Computed values

At the r2SCAN ΔSCF on r2SCAN+rVV10 geometries level, an N atom (in C6H16HfN2; bonded to 2 C and Hf) of the adsorbed product of the step O-H* + O-Hf(NEtMe)3* → (O)2Hf(NEtMe)2* + HNEtMe (earlier: Hf(NEtMe)4 binds at O-H and loses NEtMe as HNEtMe) on hydroxylated monoclinic HfO2(-111), with 2.3 terminal OH and 2.3 bridging OH per nm² (coverage 0.76 per nm²) (remark: not checked against measurements; the product may have lower forms) shows a ΔBE(N 1s) relative to N bonded to 2 C and 1 Hf in Hf(NEtMe)4(g) of -0.13 eV.
According to transition-state theory on HSE06-D3(BJ)//r2SCAN+rVV10 with a ωB97M-V cluster correction, the reaction O-H* + AlMe2Cl → O-AlMe2* + HCl (first ligand exchange) on α-cristobalite SiO2(101) with a single-silanol surface concentration of 4.9 × 10¹⁴ cm⁻² (1.63 nm² cell) (remark: r2SCAN+rVV10 missed its lab check on barriers; this method's largest rise lies between other states) has a log10 k for the surface reaction of the adsorbed reactant (k in s⁻¹, 100 °C) of 4.2, a log10 k for the surface reaction of the adsorbed reactant (k in s⁻¹, 200 °C) of 5.9, a log10 k for the surface reaction of the adsorbed reactant (k in s⁻¹, 300 °C) of 7.0 and a log10 k for the surface reaction of the adsorbed reactant (k in s⁻¹, 400 °C) of 7.9.
At the harmonic transition-state theory on RPBE//rev-vdW-DF2 level, the reaction IrCp(CO)2* → IrCp(CO)* + CO* on Ir(111) precovered with 1.2 (Cp) per nm² (1.61 nm² cell) (remark: may be too fast, as any rise to the separated fragments isn't counted) shows a log10 of the reactive sticking probability at 300 °C, assuming no blocking by the layer of -0.6.
According to r2SCAN+rVV10, the band of the bend of OH bonded to two Al and Mo (one mode per cell) at the reacting site before the step O-H* + (O)2MoF4* → (O)3MoF3* + HF (earlier: MoF6 binds at O-H and loses F as HF, then the grafted group loses F as HF to another O-H) on (0001)-oriented α-Al2O3 with a hydroxylated surface (15.3 bridging OH sites/nm²) (1.4 nm² cell) (remark: less sure, as it couples to atoms that were held) has a relative weight of the specified vibration in the band of 61 %.